DFT results

[Ga(H$_{2}$O)$_{6}$]^3+ + N$_{2}$H$_{4}$ <=> [Ga(N$_{2}$H$_{5}$)(OH)(H$_{2}$O)$_{4}$]^3+ + H$_{2}$O (aqueous), ligand, in any protonation state: hydrazine
functional: PBE0-D3(BJ)/SMD//B3LYP-D4 with no outer waters
remark: the same calculation in ωB97M-V/SMD missed its lab check; the method's mean absolute error on like measurements is 8.8 log units
log10 of the stability constant at 25 °C: 8.4

the aqueous equilibrium [Au(H2O)4]³⁺ + C3H3N2⁻ ⇌ [Au(C3H4N2)(OH)(H2O)2]²⁺ + H2O, ligand, in any protonation state: imidazole
functional: ωB97M-V/SMD//B3LYP-D4 with 12 explicit outer waters plus a DLPNO-CCSD(T) correction found without them
remark: the same calculation in ωB97M-V/SMD missed its lab check; the method's mean absolute error on like measurements is 2.3 log units
log10 of the stability constant at 25 °C: 34.5

aqueous equilibrium [TeCl5]⁻ + Cl⁻ ⇌ [TeCl6]²⁻
functional: r2SCAN-D4/SMD//B3LYP-D4 with 12 explicit outer waters
remark: the same calculation in ωB97M-V/SMD missed its lab check; the method's mean absolute error on like measurements is 1.9 log units
log10 of the stability constant at 25 °C: 2.4

binding of HPO$_{4}$²⁻ to [Ba(H$_{2}$O)$_{9}$]²⁺ yielding [Ba(HPO$_{4}$)(H$_{2}$O)$_{8}$] + H$_{2}$O in aqueous solution, ligand, in any protonation state: phosphate
functional: ωB97M-V/C-PCM//B3LYP-D4 with no outer waters
remark: the same calculation in ωB97M-V/SMD missed its lab check
log10 of the stability constant at 25 °C: 12.7